Task: estimate the rev-vdW-DF2 result for a 5-atom Sn cluster on Si(111), with one H on each top Si atom (lowest form found, unreacted with the surface) (remark: the same calculation in r2SCAN+rVV10 missed its lab check; rests on an intact structure that is metastable against reacting with the surface; the program warned about an electronic state).
Answer: average energy per atom needed to remove all atoms of the cluster from the surface to vacuum as free atoms 2.58 eV

Task: estimate the HSE06+D3(BJ)//r²SCAN+rVV10 result for a 4-atom W cluster on bare monoclinic HfO2(-111) (lowest form found, unreacted with the surface) (remark: the same calculation in r2SCAN+rVV10 missed its lab check).
Answer: average energy per atom needed to remove all atoms of the cluster from the surface to vacuum as free atoms 5.00 eV

Q: What does DFT (PBEsol) give for Pt_3 cluster supported on a WSe2 monolayer (most stable configuration found, no reaction with the surface) (remark: the same calculation in r2SCAN+rVV10 missed its lab check; the program warned about an electronic state)?
A: The average energy per atom needed to remove all atoms of the cluster from the surface to vacuum as free atoms is 3.77 eV.

Q: What does RPBE give for a 4-atom Pd cluster on bare TiN(111), ending in Ti (lowest form found, unreacted with the surface) (remark: the same calculation in r2SCAN+rVV10 missed its lab check; a larger cell may hold a lower, longer shape; the slab's magnetism may be an artefact)?
A: The average energy per atom needed to remove all atoms of the cluster from the surface to vacuum as free atoms is 4.09 eV and the splitting energy into 2-atom + 2-atom adsorbed clusters is 0.22 eV.

Q: What does DFT (PBEsol) give for 3-atom platinum cluster on the (111) surface of aluminum (most stable configuration found, no reaction with the surface) (remark: the same calculation in r2SCAN+rVV10 missed its lab check; the program warned about an electronic state)?
A: The average energy per atom needed to remove all atoms of the cluster from the surface to vacuum as free atoms is 6.94 eV.

Q: What does rev-vdW-DF2 give for nickel cluster containing 3 atoms on alpha-cristobalite SiO2(101), single silanol density 4.9 per nm² (most stable configuration found, no reaction with the surface) (remark: the same calculation in r2SCAN+rVV10 missed its lab check; rests on an intact structure that is metastable against reacting with the surface; the program warned about an electronic state; the flat form isn't level)?
A: The average energy per atom needed to remove all atoms of the cluster from the surface to vacuum as free atoms is 2.36 eV.

Task: estimate the rev-vdW-DF2 result for a 3-atom Ni cluster on the bare AlN(10-10) surface (most stable configuration found, no reaction with the surface) (remark: the same calculation in r2SCAN+rVV10 missed its lab check; the program warned about an electronic state; a cluster changed between flat and heaped in this method; the heaped form may be barely stable, or a saddle).
Answer: average energy per atom needed to remove all atoms of the cluster from the surface to vacuum as free atoms 3.67 eV

Q: What does DFT (PBEsol) give for a 4-atom Pt cluster on Cu(111) (lowest form found, unreacted with the surface) (remark: the same calculation in r2SCAN+rVV10 missed its lab check; a larger cell may hold a lower, longer shape; the program warned about an electronic state)?
A: The average energy per atom needed to remove all atoms of the cluster from the surface to vacuum as free atoms is 5.45 eV.

Task: estimate the rev-vdW-DF2 result for a 6-atom Sb cluster on a free monolayer of MoS2, with one top S in 16 missing (lowest form found, unreacted with the surface) (remark: the same calculation in r2SCAN+rVV10 missed its lab check).
Answer: average energy per atom needed to remove all atoms of the cluster from the surface to vacuum as free atoms 2.80 eV

Task: estimate the DFT (PBEsol) result for a 5-atom Pt cluster on graphene (lowest form found, unreacted with the surface) (remark: the same calculation in r2SCAN+rVV10 missed its lab check; the program warned about an electronic state).
Answer: average energy per atom needed to remove all atoms of the cluster from the surface to vacuum as free atoms 3.86 eV

Q: What does HSE06+D3(BJ)//r²SCAN+rVV10 give for a 2-atom Rh cluster on bare Si0.5Ge0.5(100), with buckled dimers (p(2×2)) (minimum-energy geometry found, adsorbate–surface reaction allowed) (remark: the same calculation in r2SCAN+rVV10 missed its lab check; an atom lies within the surface; it reacts with the surface, and a lower structure may well be missing; the program warned about an electronic state)?
A: The average energy per atom needed to remove all atoms of the cluster from the surface to vacuum as free atoms is 4.77 eV.

Q: What does DFT (PBEsol) give for a cluster of 4 Sn atoms on Ru(0001) precovered with 0.25 ML of O at hcp sites in a (2×2) pattern (most stable configuration found, no reaction with the surface) (remark: the same calculation in r2SCAN+rVV10 missed its lab check; the program warned about an electronic state)?
A: The average energy per atom needed to remove all atoms of the cluster from the surface to vacuum as free atoms is 4.40 eV.

Task: estimate the rev-vdW-DF2 result for a 5-atom Ni cluster on hydroxylated α-Al2O3(0001), with 15.3 bridging OH per nm² (lowest form found, unreacted with the surface) (remark: the same calculation in r2SCAN+rVV10 missed its lab check; may include a change of the surface itself; a much lower form may have been missed; the program warned about an electronic state; a cluster changed between flat and heaped in this method; the flat form isn't level).
Answer: average energy per atom needed to remove all atoms of the cluster from the surface to vacuum as free atoms 2.77 eV

Task: estimate the DFT (PBEsol) result for a 5-atom Pt cluster on the bare ZrN(100) surface (most stable configuration found, no reaction with the surface) (remark: the same calculation in r2SCAN+rVV10 missed its lab check; a larger cell may hold a lower, longer shape; the program warned about an electronic state).
Answer: average energy per atom needed to remove all atoms of the cluster from the surface to vacuum as free atoms 5.81 eV

Task: estimate the DFT (PBEsol) result for 5-atom platinum cluster on the (110) surface of tantalum (most stable configuration found, no reaction with the surface) (remark: the same calculation in r2SCAN+rVV10 missed its lab check; the program warned about an electronic state).
Answer: average energy per atom needed to remove all atoms of the cluster from the surface to vacuum as free atoms 7.69 eV

Q: What does DFT (PBEsol) give for a 6-atom Pt cluster on bare MgO(100) (lowest form found, unreacted with the surface) (remark: the same calculation in r2SCAN+rVV10 missed its lab check; the program warned about an electronic state)?
A: The average energy per atom needed to remove all atoms of the cluster from the surface to vacuum as free atoms is 4.47 eV.

Q: What does rev-vdW-DF2 give for a 2-atom Ni cluster on the bare, p(2×2)-reconstructed Ge(100) surface with buckled dimers (minimum-energy geometry found, adsorbate–surface reaction allowed) (remark: the same calculation in r2SCAN+rVV10 missed its lab check; an atom lies within the surface; it reacts with the surface, and a lower structure may well be missing; the program warned about an electronic state)?
A: The average energy per atom needed to remove all atoms of the cluster from the surface to vacuum as free atoms is 4.56 eV.

Q: What does DFT (PBEsol) give for an adsorbed Pt4 cluster on otherwise adsorbate-free wurtzite ZnO(10-10) (most stable configuration found, no reaction with the surface) (remark: the same calculation in r2SCAN+rVV10 missed its lab check; rests on an intact structure that is metastable against reacting with the surface; the program warned about an electronic state)?
A: The average energy per atom needed to remove all atoms of the cluster from the surface to vacuum as free atoms is 4.51 eV.

Q: What does rev-vdW-DF2 give for a supported Pt_3 cluster on SiC(0001) (4H polytype, one terminal H on every top Si site) (minimum-energy geometry found, adsorbate–surface reaction allowed) (remark: the same calculation in r2SCAN+rVV10 missed its lab check; it reacts with the surface, and a lower structure may well be missing; the program warned about an electronic state)?
A: The average energy per atom needed to remove all atoms of the cluster from the surface to vacuum as free atoms is 4.97 eV.

Q: What does DFT (PBEsol) give for 5-atom platinum cluster on the (110) surface of molybdenum (most stable configuration found, no reaction with the surface) (remark: the same calculation in r2SCAN+rVV10 missed its lab check; the program warned about an electronic state)?
A: The average energy per atom needed to remove all atoms of the cluster from the surface to vacuum as free atoms is 7.11 eV.

Q: What does DFT (PBEsol) give for Mn_5 cluster on the clean distorted cubic TaN(100) surface (most stable configuration found, no reaction with the surface) (remark: the same calculation in r2SCAN+rVV10 missed its lab check; a soft, vacancy-free slab, unlike the real crystal)?
A: The average energy per atom needed to remove all atoms of the cluster from the surface to vacuum as free atoms is 3.40 eV.

Q: What does rev-vdW-DF2 give for 6-atom Ni nanocluster on adsorbate-free beta-Si3N4(0001) (most stable configuration found, no reaction with the surface) (remark: the same calculation in r2SCAN+rVV10 missed its lab check; the program warned about an electronic state; the surface is metastable, as it has a lower form)?
A: The average energy per atom needed to remove all atoms of the cluster from the surface to vacuum as free atoms is 4.53 eV.

Task: estimate the DFT (PBEsol) result for a 3-atom Pt cluster on the bare TaC(100) surface (most stable configuration found, no reaction with the surface) (remark: the same calculation in r2SCAN+rVV10 missed its lab check; the program warned about an electronic state).
Answer: average energy per atom needed to remove all atoms of the cluster from the surface to vacuum as free atoms 5.90 eV

Q: What does r²SCAN+rVV10 in VASP give for Au_4 cluster supported on a WS2 monolayer (most stable configuration found, no reaction with the surface) (remark: this method missed its lab check)?
A: The average energy per atom needed to remove all atoms of the cluster from the surface to vacuum as free atoms is 2.26 eV.

Q: What does HSE06+D3(BJ)//r²SCAN+rVV10 give for a cluster of 6 Au atoms on a single layer of 1T-HfS2 (most stable configuration found, no reaction with the surface) (remark: the same calculation in r2SCAN+rVV10 missed its lab check; the flat form isn't level)?
A: The average energy per atom needed to remove all atoms of the cluster from the surface to vacuum as free atoms is 2.31 eV and the splitting energy into 4-atom + 2-atom adsorbed clusters is 1.66 eV.

Task: estimate the HSE06+D3(BJ)//r²SCAN+rVV10 result for tungsten cluster (n = 2) on a bare alpha-phase MoO3(010) substrate (most stable configuration found, no reaction with the surface) (remark: the same calculation in r2SCAN+rVV10 missed its lab check; a much lower form may have been missed; the program warned about an electronic state).
Answer: average energy per atom needed to remove all atoms of the cluster from the surface to vacuum as free atoms 6.51 eV